First-principles data

One impact of a neutral 25 eV Ar atom on Si(100)-(2×1), with one OH and one H on each dimer, and every OH on the same side of the row, after 3.4 exchanges per nm² of OH for Cl (incident along the normal, on a line that passes 1.39 Å from Cl 1.9 Å above the top and 1.74 Å from Si 0.1 Å below the top, slab at 0 K, at the moment of the greatest force on the projectile) was studied in HSE06 on r²SCAN geometries (remark: not checked against measurements; one trajectory, not a mean), where its E_pot − E_pot(slab at rest, projectile at ∞) equals 6.30 eV.
Within r²SCAN, one impact of a neutral 25 eV Kr atom on Cl-terminated Si0.5Ge0.5(100)-(2×1) (one Cl per dimer atom) (incident along the normal, aimed at a point 0.1 Å from the highest Si atom, on a line that passes 0.64 Å from Cl 1.9 Å above the top and 0.10 Å from Si at the top, slab at 0 K, at the moment of the greatest force on the projectile) (remark: not checked against measurements; one trajectory, not a mean) is found to have an E_pot − E_pot(slab at rest, projectile at ∞) of 8.33 eV.
Within r²SCAN, one impact of a neutral 15 eV Ar atom on self-supported h-BN sheet one atomic layer thick (incident along the normal, aimed at a point 0.1 Å from the middle of the widest gap between the top atoms, on a line that passes 1.35 Å from N at the top and 1.38 Å from B at the top, slab at 0 K, at the moment of the greatest force on the projectile) (remark: not checked against measurements; one trajectory, not a mean) is found to have an E_pot − E_pot(slab at rest, projectile at ∞) of 8.90 eV.
Within r²SCAN, one impact of a neutral 25 eV Ar atom on initially bare monoclinic HfO2(-111), after adding 10.7 HF per nm² (incident along the normal, aimed at a point 0.1 Å from the highest Hf atom, on a line that passes 1.08 Å from F 1.5 Å above the top and 1.79 Å from F 0.9 Å above the top, slab at 0 K, at the moment of the greatest force on the projectile) (remark: not checked against measurements; one trajectory, not a mean) is found to have an E_pot − E_pot(slab at rest, projectile at ∞) of 11.59 eV.
Within RPBE on r²SCAN geometries, one impact of a neutral 15 eV Ar atom on (111) face of copper, initially clean, with 9.1 Cl per nm² added (incident along the normal, aimed at a point 0.1 Å from the highest Cu atom, on a line that passes 1.83 Å from Cl 1.6 Å above the top and 1.97 Å from Cl 1.6 Å above the top, slab at 0 K, at the moment of the greatest force on the projectile) (remark: not checked against measurements; one trajectory, not a mean) is found to have an E_pot − E_pot(slab at rest, projectile at ∞) of 7.69 eV.
One impact of a neutral 15 eV Ar atom on Cl-covered GaN(0001), θ = 0.75 per top Ga atom (incident along the normal, aimed at a point 0.1 Å from the highest atom, which is Cl, on a line that passes 0.13 Å from Cl 2.1 Å above the top and 0.40 Å from Ga at the top, slab at 0 K, at the moment of the greatest force on the projectile) was studied in r²SCAN+rVV10 on r²SCAN geometries (remark: not checked against measurements; one trajectory, not a mean), where its E_pot − E_pot(slab at rest, projectile at ∞) equals 8.33 eV.
One impact of a neutral 25 eV Ar atom on AlN(0001):NH2(0.75 ML)+NH3(0.25 ML) on top Al atoms (incident along the normal, on a line that passes 0.88 Å from H 0.5 Å above the top and 0.77 Å from H 0.3 Å above the top, slab at 0 K, at the moment of the greatest force on the projectile) was studied in PBEsol on r²SCAN geometries (remark: not checked against measurements; one trajectory, not a mean), where its E_pot − E_pot(slab at rest, projectile at ∞) equals 8.67 eV.
Within r²SCAN+rVV10 on r²SCAN geometries, one impact of a neutral 50 eV Ar atom on hydroxylated α-Al2O3(0001), with 15.3 bridging OH per nm² (incident along the normal, on a line that passes 1.44 Å from H 0.8 Å above the top and 0.95 Å from O at the top, slab at 0 K, at the moment of the greatest force on the projectile) (remark: not checked against measurements; one trajectory, not a mean) is found to have an E_pot − E_pot(slab at rest, projectile at ∞) of 12.29 eV.